DFT results

Formula	Space group	Theory	Result
ScYN2	R-3m, #166	r²SCAN	elastic constant C11 371 GPa; elastic constant C12 98.1 GPa; elastic constant C13 88.3 GPa; elastic constant C33 392 GPa; elastic constant C44 139 GPa; elastic constant C14 -11.3 GPa
Y4SiSbTe2	P2/m, #10	r2SCAN+rVV10	elastic constant C44 56.3 GPa; elastic constant C55 53.4 GPa; elastic constant C66 43.7 GPa; elastic constant C15 -16.4 GPa; elastic constant C25 18.8 GPa; elastic constant C35 0.8 GPa
SrCa2B18	P4/mmm	r²SCAN	elastic constant C11 447 GPa; elastic constant C12 8.6 GPa; elastic constant C13 8.5 GPa; elastic constant C33 447 GPa; elastic constant C44 54.9 GPa; elastic constant C66 58.0 GPa
Al4Cu2Zr	P2_1/m, #11	r²SCAN	elastic constant C44 88.0 GPa; elastic constant C55 57.4 GPa; elastic constant C66 90.5 GPa; elastic constant C15 -20.1 GPa; elastic constant C25 -0.3 GPa; elastic constant C35 -4.6 GPa
GaCuMg14	P-6m2, #187	r²SCAN	elastic constant C11 79.1 GPa; elastic constant C12 29.3 GPa; elastic constant C13 23.4 GPa; elastic constant C33 83.8 GPa; elastic constant C44 22.3 GPa
Cr4AlAgSe8	F-43m, #216	r²SCAN	elastic constant C11 107 GPa; elastic constant C12 60.0 GPa; elastic constant C44 36.7 GPa
C9H18N4O6	P1, #1	r2SCAN+rVV10	elastic constant C44 9.9 GPa; elastic constant C55 9.6 GPa; elastic constant C66 13.7 GPa; elastic constant C14 2.9 GPa; elastic constant C15 3.2 GPa; elastic constant C16 -6.6 GPa
BaCuMg2S4	Cmcm	r²SCAN	elastic constant C44 21.3 GPa; elastic constant C55 25.9 GPa; elastic constant C66 40.8 GPa
GaInZn3O6	Cm, #8	r²SCAN	elastic constant C44 53.7 GPa; elastic constant C55 51.7 GPa; elastic constant C66 50.5 GPa; elastic constant C15 0.5 GPa; elastic constant C25 3.1 GPa; elastic constant C35 -5.9 GPa
ordered Mg4.5Zn0.5Ga	P4/mmm, #123	r²SCAN	elastic constant C11 72.9 GPa; elastic constant C12 33.8 GPa; elastic constant C13 34.8 GPa; elastic constant C33 70.9 GPa; elastic constant C44 30.1 GPa; elastic constant C66 30.5 GPa
C18H20N6O10	C2, #5	r2SCAN+rVV10	elastic constant C44 5.3 GPa; elastic constant C55 10.8 GPa; elastic constant C66 7.2 GPa; elastic constant C15 12.1 GPa; elastic constant C25 0.6 GPa; elastic constant C35 5.5 GPa
C6H6N2S	P2_1/c, #14	r2SCAN+rVV10	elastic constant C44 8.7 GPa; elastic constant C55 3.3 GPa; elastic constant C66 4.2 GPa; elastic constant C15 2.6 GPa; elastic constant C25 -0.4 GPa; elastic constant C35 -0.3 GPa